DFT results

- orthorhombic LuOCl [Pmmn, no. 59]: r2SCAN+rVV10 mean atomic volume 20.6 A^3/atom